stishovite (SiO2) (P42/mnm), Pb substituting for Si, 1 in 16 by optB86b-vdW (remark: doubtful: it includes the strain energy of another functional's geometry) → substitution energy E$_{sub}$ 8.82 eV
Zr$_2$InN MAX phase, Bi$_{In}$ defect, 1 in 8 by DFT (LDA) (remark: doubtful: it includes the strain energy of another functional's geometry) → substitution energy E$_{sub}$ 0.39 eV
GaAl2N3 (P4/nmm), O substituting for N (next to 5 Al and 1 Ga), 1 in 24 by MACE-MPA-0+D3(BJ) (machine-learned potential) → substitution energy E$_{sub}$ -2.47 eV
Ru2NiAgAl6 (C2), Hg substituting for Al (site 4 of 6), 1 in 18 by DFT-r2SCAN → substitution energy E$_{sub}$ 2.05 eV
Zr$_2$InAl (I$\bar{4}$m2, #119), Ti$_{Zr}$ defect (site 1 of 2), 1 in 18 by DFT-HSE06 → substitution energy E$_{sub}$ 0.40 eV
LiAgGa$_2$Se$_4$ (I$\bar{4}$, #82), Te$_{Se}$ defect, 1 in 20 by MS-PBEl (remark: doubtful: it includes the strain energy of another functional's geometry) → substitution energy E$_{sub}$ 0.49 eV
Ta$_2$MoGa (P4/mmm, #123), Sn$_{Ga}$ defect, 1 in 8 by rev-vdW-DF2 (remark: doubtful: it includes the strain energy of another functional's geometry) → substitution energy E$_{sub}$ 1.37 eV
hexagonal tricobalt nitride, Si$_{Co}$ defect, 1 in 18 by DFT-PBEsol → substitution energy E$_{sub}$ -0.10 eV
TiCu$_2$Al (Fm$\bar{3}$m, #225), Sb$_{Al}$ defect, 1 in 8 by DFT-HSE06 → substitution energy E$_{sub}$ 1.30 eV
MgCdHg3Te5 (Cm), As substituting for Te (next to 3 Cd and 1 Hg), 1 in 15 by BLYP+D3(BJ) → substitution energy E$_{sub}$ 1.01 eV
MgZnO$_2$ (C222, #21), Al$_{Zn}$ defect (site 2 of 2), 1 in 12 by DFT-HSE06 (remark: doubtful: it includes the strain energy of another functional's geometry) → substitution energy E$_{sub}$ -2.18 eV
TiCoPdGa (F$\bar{4}$3m, #216), Hg$_{Ga}$ defect, 1 in 8 by rVV10 (remark: doubtful: it includes the strain energy of another functional's geometry) → substitution energy E$_{sub}$ 1.39 eV
delafossite PdCoO$_2$, Zr$_{Pd}$ defect, 1 in 7 by DFT-r2SCAN → substitution energy E$_{sub}$ -3.66 eV
MgZr$_3$C$_2$ (P6$_3$/mmc, #194), N$_{C}$ defect, 1 in 12 by DFT-PBEsol → substitution energy E$_{sub}$ -2.10 eV
Sc4Sb2AsTe (P2/m), Ti substituting for Sc (next to 2 As, 3 Sb and 1 Te), 1 in 16 by DFT-r2SCAN → substitution energy E$_{sub}$ 1.57 eV
Rb$_4$AuI$_2$Cl (P2/m, #10), F$_{Cl}$ defect, 1 in 4 by DFT-HSE06 → substitution energy E$_{sub}$ -0.73 eV
FeCo$_4$Ni$_3$B$_4$ (Amm2, #38), Ru$_{Co}$ defect (next to 4 B, 2 Co and 9 Ni), 1 in 12 by DFT-HSE06 (remark: doubtful: it includes the strain energy of another functional's geometry) → substitution energy E$_{sub}$ 0.19 eV
CaSiN2 (Pna21), C substituting for N (site 1 of 2), 1 in 16 by BLYP (remark: doubtful: it includes the strain energy of another functional's geometry) → substitution energy E$_{sub}$ 3.88 eV
PdP$_3$ (palladium triphosphide) (Im$\bar{3}$, #204), S$_{P}$ defect, 1 in 24 by DFT-PBEsol → substitution energy E$_{sub}$ 0.48 eV
Mg$_2$HfCu$_9$ (R$\bar{3}$m, #166), Pt$_{Cu}$ defect (site 1 of 3), 1 in 36 by DFT-HSE06 → substitution energy E$_{sub}$ -1.34 eV
W$_2$MoVSe$_8$ (Pmm2, #25), Sb$_{W}$ defect (site 2 of 2), 1 in 4 by DFT-HSE06 (remark: doubtful: it includes the strain energy of another functional's geometry) → substitution energy E$_{sub}$ 4.92 eV
ScGe2TaO8 (I-4m2), Cl substituting for O (site 1 of 2), 1 in 32 by DFT-r2SCAN → substitution energy E$_{sub}$ 4.50 eV
Co$_2$WSi$_2$ (I4/mmm, #139), Mo$_{W}$ defect, 1 in 5 by PET-OMat-S (machine-learned potential) → substitution energy E$_{sub}$ -0.53 eV
MgZn$_5$S$_3$Se$_3$ (Cm, #8), Al$_{Zn}$ defect (site 4 of 5), 1 in 15 by DFT-HSE06 (remark: doubtful: it includes the strain energy of another functional's geometry) → substitution energy E$_{sub}$ 1.56 eV